Simulation summary

CaPd₃Ti₄O₁₂ (No. 204) | r2SCAN meta-GGA | mass density 5.86 g/cm3 | ΔE vs. competing phases 80 meV/atom | energy of cohesion 5.82 eV/atom
Fe₂CoNi₂Pt(102) surface (No. 123) | r2SCAN meta-GGA | E_vac − E_F 4.7 eV
Al2VO4 (Pma2) | r2SCAN+U | ΔH_f -3.0 eV/atom
InSn₂As (No. 59), start: HSE06 | G₀W₀@HSE06 with spin-orbit coupling | G0W0 class margin 0.20 eV | E_inv (G0W0, negative for inverted bands) -0.20 eV | lasting inversion energy from one-shot GW -0.20 eV
TiGeRuO6 (Pc) | r2SCAN meta-GGA | mass density 5.83 g/cm3 | ΔE vs. competing phases 17 meV/atom | energy of cohesion 5.64 eV/atom
K₁₃Fe₁₇O₃₂ (No. 82) | HSE06 hybrid DFT | ΔH_f -1.7 eV/atom
TaRu (No. 10) | r2SCAN meta-GGA | modulus of elasticity in shear 113 GPa | E 296 GPa; vs measured: TaRu (L1_0, P4/mmm): Young's modulus = 250 GPa
Cu2Co3O5 (P-3m1) | r2SCAN+U | volume 10 Å^3/atom
Zn2MoO5 (C2) | HSE06 hybrid DFT | calculated E_gap 3.1 eV
Nd₂Pd₂Pb (No. 127) | r2SCAN meta-GGA | volume 24 Å^3/atom
Fe₆Co₂Al (No. 164) | r2SCAN meta-GGA | mass density 7.65 g/cm3 | ΔE vs. competing phases 16 meV/atom | energy of cohesion 4.74 eV/atom | density of states at the Fermi level 0.53 per eV per atom
SiI₂F₂ (No. 42) | SCAN | calculated min. direct gap 4.33 eV